Calculated properties

Within DFT (LDA), a (110)-oriented slab of CuGeP2 (thickness ≈ 8 Å, indices referred to the ordered cell, As substituted for the outermost P) is found to have a work function φ of 5.02 eV.
Within DFT-HSE06, a lithium substitutional on silicon (site 1 of 2) in alpha-Si3N4 (1-in-24 replacement) is found to have a cell parameter a of 7.759 angstrom, a lattice parameter c of 5.645 angstrom, an average distance from the dopant site to its 4 nearest neighbors of 1.921 angstrom and a volumetric strain based on volume per atom of 1.149 %.
Within DFT-PBEsol, a tetragonal Y5NiAu4(101) slab [#123] (3.4-Å-thick slab) is found to have a surface formation energy of 1.38 J m⁻².
Within DFT-r2SCAN, a tin substitutional on gallium in tetragonal Ti5Ru4Ga [#123] (1-in-4 replacement) is found to have a ΔE_sub of 1.25 eV.
Within DFT-PBEsol, monoclinic Pd5Au2Zn2 [#12] is found to have a bulk modulus B_0 of 177 GPa.
A sheet of BaPb2C2O6F2 [R-3m] (1 layer) was studied in HSE12s, where its calculated energy gap equals 5.22 eV.
a tetragonal Ta5Mn4Fe(101) slab [#123] (8.9-Å-thick slab) was studied in HISS, where its average DOS within approximately ±0.2 eV of the Fermi level equals 0.328 states/eV per atom, its spin polarization near the Fermi level equals 4.32 % and its largest local spin magnetic moment μ_spin equals 4.350 Bohr magnetons.
Within DFT-PBEsol, a (100)-oriented slab of CaBi2F8 (roughly 8 angstroms thick, using the ordered phase's crystallographic axes) is found to have an E_vac − E_CBM of 3.99 eV.
A sheet of Hf4SSe6Te [Cm] (2 layers) was studied in HSE06+D3, where its calculated energy gap equals 0.82 eV.
Within DFT-r2SCAN, RbMo3Se3 [P63/m] is found to have a cell volume per atom of 24.7 Å³ per atom.
alpha-Mg2C3 was studied in DFT-HSE06, where its calculated largest energy gap near the Fermi level equals 2.456 eV and its calculated ε(lowest unoccupied) − ε(highest occupied) equals 2.456 eV.
cubic SrGeS3 [#221] was studied in DFT-r2SCAN, where its Hill-averaged Poisson ratio equals 0.280, its polycrystalline P-wave velocity equals 5.413 km s⁻¹, its polycrystalline transverse sound velocity equals 2.992 km s⁻¹ and its θ_D from elastic constants equals 354.7 K.
Within DFT-PBEsol, neutral antisite gold on the copper sublattice in monoclinic AuCu4 [#12] (30-atom simulation cell) (remark: doubtful: it relaxed to a cell whose proportions differ from the given one's by over 8%) is found to have an average DOS within approximately ±0.4 eV of the Fermi level of 0.288 states/eV per atom.
monoclinic FeCoNi3Pt3 [#12] was studied in DFT-HSE06, where its polycrystalline P-wave velocity equals 4.433 km s⁻¹, its polycrystalline transverse sound velocity equals 2.158 km s⁻¹ and its θ_D from elastic constants equals 303.8 K.
Within DFT-HSE06, a tetragonal Pd2CuIn(100) slab [#139] (8.1-Å-thick slab) is found to have a calculated energy gap of 0.00 eV.
Within DFT-r2SCAN, a (101)-oriented slab of Zr6C2N (~10 Å slab cut parallel to {301} of the tetragonal parent structure, with Ge occupying the outermost C sites) is found to have a calculated energy gap of 0.00 eV.